Simulation summary

formula; space group; theory; result
Ag2 As4 La1 Y1; P4mm; r2SCAN meta-GGA; states at the Fermi level 0.22 per eV per atom
Ga1 Mg1 Ru1; Amm2; r2SCAN meta-GGA; states at the Fermi level 0.40 per eV per atom
La2RuAuN; P4/mmm; r2SCAN meta-GGA; "nearest neighbours (Ru–N) 1.92 Å; nearest neighbours (La–N) 2.64 Å; nearest neighbours (La–Au) 3.26 Å"
CaLaCuGe3; Fmmm; r2SCAN meta-GGA; "plasma frequency 3.15 eV; rms Fermi velocity 4.60 ×10⁵ m/s; resistivity times mean free path 24.5 ×10⁻¹⁶ Ω m²; lowest plasma frequency 2.15 eV; highest plasma frequency 3.74 eV; resistivity times mean free path along best axis 17.4 ×10⁻¹⁶ Ω m²"